First-principles data

Q: What does DFT-r2SCAN give for a Ga atom (bonded to 4 O at 1.84 to 1.85 Å) in amorphous InGaZnO_x (In/Ga/Zn molar ratio 1/4/1) (quenched sample no. 4, free of defects) (remark: such values missed their lab check; a learned potential made the glass)?
A: The ⁷¹Ga quadrupolar coupling constant C_Q is 11.0 MHz and the η (EFG) is 0.47.

Q: What does DFT-r2SCAN give for a Ga atom (neighbours O at 1.84, 1.86, 2.08 and 2.18 Å; H at 1.54 Å; nearest metal Ga at 3.08 Å; 1.54 Å from the defect) at an O vacancy with two H 3.5 and 4.1 Å away (charge 0; as two H on metals; the missing O was bonded to 1 In and 2 Ga; the metals nearest to the vacant site are Ga at 2.0 Å, In at 2.0 Å, Ga at 2.3 Å, In at 3.0 Å and In at 3.5 Å) in amorphous indium gallium oxide with an atomic In:Ga ratio of 1:2 (remark: such values missed their lab check; a learned potential made the glass)?
A: The ⁷¹Ga quadrupolar coupling constant C_Q is 29.6 MHz and the η (EFG) is 0.23.

Q: What does HSE06 on r2SCAN geometries give for a Ga atom (bonded to 4 O; to 5 O without the defect; 2.32 Å from the defect) at an O vacancy (charge +2; the missing O was bonded to 3 Ga; nearest metals Ga at 2.3 Å, Ga at 2.3 Å, Ga at 2.9 Å, Ga at 3.0 Å and Zn at 3.3 Å) in amorphous gallium zinc oxide with an atomic Ga:Zn ratio of 5:1 (remark: such values missed their lab check; a learned potential made the glass; includes a lasting rearrangement of the glass)?
A: The ⁷¹Ga quadrupolar coupling constant C_Q is -24.5 MHz.

Q: What does LAK on r2SCAN geometries give for a Ga atom (with a share of the trapped electrons; neighbours O at 1.88, 1.95 and 1.97 Å; nearest metal Ga at 2.42 Å; 1.38 Å from the defect) at an O vacancy with one H 2.1 Å away (charge -1; as H on metal; the missing O was bonded to 3 Ga; the metals nearest to the vacant site are Ga at 1.4 Å, Ga at 1.6 Å, Ga at 2.2 Å, Ga at 3.2 Å and Ga at 3.6 Å) in glassy Ga2O3 (remark: such values missed their lab check; a learned potential made the glass; metals trap two of the electrons)?
A: The ⁷¹Ga quadrupolar coupling constant C_Q is -19.5 MHz and the η (EFG) is 0.77.

Q: What does LAK on r2SCAN geometries give for a Ga atom (bonded to 5 O; to 4 O without the defect; 3.68 Å from the defect) at interstitial H (charge -1; as H on metal; nearest metals Ga at 1.6 Å, Ga at 2.0 Å, Ga at 2.5 Å, Ga at 3.1 Å and Zn at 3.4 Å) in amorphous gallium zinc oxide with an atomic Ga:Zn ratio of 2:1 (remark: such values missed their lab check; a learned potential made the glass; usually not the lowest form at this charge)?
A: The ⁷¹Ga quadrupolar coupling constant C_Q is 14.5 MHz.

Task: estimate the HSE06 on r2SCAN geometries result for a Ga atom (bonded to 4 O; 2.14 Å from the defect) at an O vacancy with two H 3.9 and 4.1 Å away (charge 0; as two H on metals; the missing O was bonded to 3 Ga; the metals nearest to the vacant site are Ga at 2.1 Å, Ga at 2.1 Å, Ga at 2.8 Å, Ga at 2.9 Å and Ga at 2.9 Å) in amorphous indium gallium oxide with an atomic In:Ga ratio of 1:5 (remark: such values missed their lab check; a learned potential made the glass; includes a lasting rearrangement of the glass).
Answer: ⁷¹Ga quadrupolar coupling constant C_Q -19.9 MHz

Q: What does LAK on r2SCAN geometries give for a Ga atom (neighbours O at 1.89, 1.89, 1.90 and 2.16 Å; H at 1.69 Å; nearest metal Ga at 3.09 Å; 1.69 Å from the defect) at interstitial H (charge -1; as H on metal; nearest metals Ga at 1.7 Å, In at 2.2 Å, In at 2.8 Å, Ga at 2.9 Å and Ga at 3.1 Å) in amorphous indium gallium oxide with an atomic In:Ga ratio of 2:1 (remark: such values missed their lab check; a learned potential made the glass; the structure isn't a minimum in HSE06; usually not the lowest form at this charge)?
A: The ⁷¹Ga quadrupolar coupling constant C_Q is -7.3 MHz and the η (EFG) is 0.79.

Q: What does DFT-r2SCAN give for a Ga atom (bonded to 4 O; 3.53 Å from the defect) (the lower in coupling of 2 such) at an O vacancy with one H 2.4 Å away (charge -1; as H on metal; the missing O was bonded to 1 Ga and 2 Zn; the metals nearest to the vacant site are Ga at 1.4 Å, Zn at 1.6 Å, Zn at 1.7 Å, Ga at 3.3 Å and Ga at 3.4 Å) in amorphous gallium zinc oxide with an atomic Ga:Zn ratio of 1:1 (remark: such values missed their lab check; a learned potential made the glass; metals trap two of the electrons)?
A: The ⁷¹Ga quadrupolar coupling constant C_Q is -13.4 MHz and the η (EFG) is 0.33.